Calculated properties

crystal; space group; case; theory; result
Mg4NiO5; R-3m; temperature: 300; r2SCAN+U; "four-phonon contribution to the total scattering rate of heat-carrying phonons at room temperature (BTE, r2SCAN+U) 7.0 %; MFP above which phonons contribute half of κL at room temperature from the Boltzmann transport equation with r²SCAN+U 22.2 nm; relative increase in r²SCAN+U κph at room temperature with isotope scattering switched off 8.2 %"
WBO3; R-3c; temperature: 300, grain: 20; r2SCAN+U; "four-phonon contribution to the total scattering rate of heat-carrying phonons at room temperature (BTE, r2SCAN+U) 3.0 %; MFP above which phonons contribute half of κL at room temperature from the Boltzmann transport equation with r²SCAN+U 93.5 nm"
AlB2CrO6; R-3; temperature: 300, grain: 20; r2SCAN+U; "four-phonon contribution to the total scattering rate of heat-carrying phonons at room temperature (BTE, r2SCAN+U) 2.3 %; MFP above which phonons contribute half of κL at room temperature from the Boltzmann transport equation with r²SCAN+U 58.5 nm"
O6Pt2Ti; Pbcn; -; r2SCAN+U; four-phonon contribution to the total scattering rate of heat-carrying phonons at room temperature (BTE, r2SCAN+U) 2.4 %
CoMn2O6Rb; P-31m; temperature: 300; r2SCAN+U; "four-phonon contribution to the total scattering rate of heat-carrying phonons at room temperature (BTE, r2SCAN+U) 7.7 %; MFP above which phonons contribute half of κL at room temperature from the Boltzmann transport equation with r²SCAN+U 36.4 nm"
B2NiO6Pd; R-3; temperature: 300; r2SCAN+U; "four-phonon contribution to the total scattering rate of heat-carrying phonons at room temperature (BTE, r2SCAN+U) 3.4 %; MFP above which phonons contribute half of κL at room temperature from the Boltzmann transport equation with r²SCAN+U 89.3 nm; relative increase in r²SCAN+U κph at room temperature with isotope scattering switched off 3.3 %"
MgNiO2; I41/amd; temperature: 300; r2SCAN+U; "four-phonon contribution to the total scattering rate of heat-carrying phonons at room temperature (BTE, r2SCAN+U) 5.7 %; MFP above which phonons contribute half of κL at room temperature from the Boltzmann transport equation with r²SCAN+U 397.0 nm; relative increase in r²SCAN+U κph at room temperature with isotope scattering switched off 2.9 %"
Cu2PtO3; Cccm; temperature: 300; r2SCAN+U; "four-phonon contribution to the total scattering rate of heat-carrying phonons at room temperature (BTE, r2SCAN+U) 9.8 %; MFP above which phonons contribute half of κL at room temperature from the Boltzmann transport equation with r²SCAN+U 165.3 nm; relative increase in r²SCAN+U κph at room temperature with isotope scattering switched off 2.4 %"
beta-CrO4P; -; temperature: 300, grain: 20; r2SCAN+U; "four-phonon contribution to the total scattering rate of heat-carrying phonons at room temperature (BTE, r2SCAN+U) 2.8 %; MFP above which phonons contribute half of κL at room temperature from the Boltzmann transport equation with r²SCAN+U 75.0 nm"
AgCa2Ni2O12V3; I41/acd; temperature: 300; r2SCAN+U; "four-phonon contribution to the total scattering rate of heat-carrying phonons at room temperature (BTE, r2SCAN+U) 8.0 %; MFP above which phonons contribute half of κL at room temperature from the Boltzmann transport equation with r²SCAN+U 31.0 nm"
calcite-type BO3V; -; temperature: 300, grain: 50; r2SCAN+U; "four-phonon contribution to the total scattering rate of heat-carrying phonons at room temperature (BTE, r2SCAN+U) 3.2 %; MFP above which phonons contribute half of κL at room temperature from the Boltzmann transport equation with r²SCAN+U 42.9 nm; ratio of polycrystalline (50 nm grains) to single-crystal lattice thermal conductivity at room temperature in r2SCAN+U 51 %"
Cu4ZnTa3O12; R3; temperature: 300; r2SCAN+U; "four-phonon contribution to the total scattering rate of heat-carrying phonons at room temperature (BTE, r2SCAN+U) 11.2 %; MFP above which phonons contribute half of κL at room temperature from the Boltzmann transport equation with r²SCAN+U 7.0 nm"